DFT results

Compound, Symmetry, System, Theory, Remark, Result, expt.
BiGaTe2, No. 160, -, r2SCAN+rVV10, -, elongation ratio of the Wulff shape 1, -
B1 lead telluride, -, start: r²SCAN, G0W0@r2SCAN, -, smallest direct energy gap from single-shot GW with r²SCAN orbitals and eigenvalues 1.26 eV; direct QP gap minus fundamental QP gap (G_0W_0 from r2SCAN) 0.00 eV, "smallest direct gap 0.32 eV (rocksalt, 300 K)"
ordered CdTe0.75Se0.25, No. 121, -, r2SCAN+rVV10, -, mass per unit volume 5.74 g cm⁻³; energy above the convex hull of competing phases 7 meV atom⁻¹; cohesive energy of the solid 2.50 eV per atom, -
(023) V4GaN2 surface, No. 63, -, r2SCAN meta-GGA, -, surface energy per unit area 2.05 J/m2, -
MgZnGe2P4, I-4, (121) surface, r2SCAN meta-GGA, -, surface energy per unit area 0.91 J/m2, -
Fe2CoAl4, No. 139, -, r2SCAN meta-GGA, -, largest atom-resolved magnetic moment 1.87 Bohr magnetons; μ_0M_s 0.27 T; spin polarization ratio at the Fermi energy (absolute value) 5 %, -
arsenopyrite-type RuSbTe, P21/c, -, r2SCAN meta-GGA, -, magnetization M 0.00 Bohr magnetons per atom, -
monoclinic dysprosium oxide, -, Ni at an interstitial site, "the study of a defect (r2SCAN, against HSE06's band edges)", -, "energy of formation of the defect with the Fermi energy at the gap centre, in the growth limit that favours it 2.22 eV; energy to form the interstitial from its elemental reservoir at a mid-gap Fermi level 2.22 eV", -
LuScO2, No. 166, -, r2SCAN meta-GGA, -, mass per unit volume 6.60 g cm⁻³; energy above the convex hull of competing phases 79 meV atom⁻¹; cohesive energy of the solid 6.65 eV per atom; N(E_F) 0.18 per eV per atom, -
YCoB5O10, No. 14, -, r2SCAN+U, -, ΔE_f -2.77 eV per atom, -
Os3Te8, R-3, -, r2SCAN+rVV10, -, elongation ratio of the Wulff shape 1.14; equilibrium morphology flatness 1; largest {hkl} Wulff area fraction 40 %; area-weighted mean surface energy from the Wulff construction 0.902 J/m2; energy of formation of a 5 nm nanocrystal 0.138 eV per atom; Wulff shape sphericity Ψ 0.94, -
dry ice (carbon dioxide), -, B replacing C, "the study of a defect (r2SCAN+rVV10, against HSE06's band edges)", -, "energy of formation of the defect with the Fermi energy at the gap centre, in the growth limit that favours it 3.29 eV", -
PtSbI, Pmmn, -, r2SCAN+rVV10, -, bulk modulus B_0 31 GPa, -
(110) Ta3Tc surface, No. 123, -, r2SCAN meta-GGA, -, surface energy per unit area 2.98 J/m2, -
inverse spinel zinc orthostannate, No. 91, -, DD-RSH-CAM with spin-orbit coupling, -, calculated band gap 4.71 eV, -
(10-10) Ti3GeN2 surface, No. 194, -, r2SCAN meta-GGA, -, surface energy per unit area 1.60 J/m2, -
Ti4MoCo, No. 156, -, r2SCAN meta-GGA, 34% if the elements aren't told apart, largest {hkl} Wulff area fraction 19 %, -
Ca2Ru2O7, No. 227, -, r2SCAN meta-GGA, -, bulk modulus B_0 168 GPa, -
Rb2AgPS4, P-1, -, "the study of doping limits (r2SCAN, against HSE06's band edges)", -, n-type Fermi-level limit below E_C 1.66 eV; p-type doping limit above the VBM 0.28 eV, -
ilmenite magnesium titanate, -, "ion: Cu, by: interstitial, directions: 1", a learned potential (on structures that it relaxed and DFT didn't), -, lowest barrier to long-range interstitial Cu migration from a machine-learned interatomic potential 1.854 eV, -
FeAs3O6, No. 36, -, r2SCAN+U, -, bulk modulus B_0 18 GPa, -
tantalum arsenide (TaAs), No. 109, -, r2SCAN meta-GGA, with most of the surface rearranged, elongation ratio of the Wulff shape 1; equilibrium morphology flatness 1.02; area-weighted mean surface energy from the Wulff construction 1.963 J/m2; energy of formation of a 5 nm nanocrystal -0.367 eV per atom; Wulff shape sphericity Ψ 0.95, -
Cu2Sc2O5, No. 33, -, r2SCAN+U, -, bulk modulus B_0 156 GPa, -
ScRhGe, Pnma, neutral Rh vacancy, r2SCAN meta-GGA, -, ΔM_tot per vacancy 0.00 Bohr magnetons, -
Ti2P, P-62m, (11-21) surface, RPBE, "on the second side of (11−21), next to Ti", "activation barrier E_a for H2O(ads) dissociation calculated with the RPBE functional 0.16 eV; H2O dissociation TS energy (RPBE) -0.70 eV; final-state energy E_FS for H2O dissociation (adjacent fragments, RPBE) -3.10 eV", -
Ba4Mn3O10, No. 64, -, r2SCAN+U, -, average volume per atom 14.1 A^3/atom, -
IrZn4, No. 87, -, DFT (PBEsol), -, magnetization M 0.00 Bohr magnetons per atom, -
barium tetragermanate (BaGe4O9), No. 150, -, r2SCAN meta-GGA, -, splitting between the top two valence bands at the VBM 0.05 eV; minimum energy spacing between the highest and second-highest valence bands near the band edge 0.00 eV; abs(E_v↑ − E_v↓) 0.00 eV, -
CeMn4Al8, No. 139, -, r2SCAN meta-GGA, -, largest atom-resolved magnetic moment 2.89 Bohr magnetons; μ_0M_s 0.00 T; spin polarization ratio at the Fermi energy (absolute value) 0.00 %, -
Y2Rh9B6, No. 191, -, r2SCAN meta-GGA, -, ΔE_f -0.70 eV per atom, -
LuPt2B, No. 180, -, r2SCAN meta-GGA, -, bulk modulus B_0 182 GPa, -
HgInSbTe, No. 160, -, r2SCAN+rVV10, -, bulk modulus B_0 44 GPa, -